Calculated properties

PBEsol predicts that Co2Si-type dinickel germanide has a volume of 11.5 Å³ per atom.
PBE predicts that WRe (space group R3̄m) (pressure: 16 GPa) has a volume of 14.9 Å³ per atom.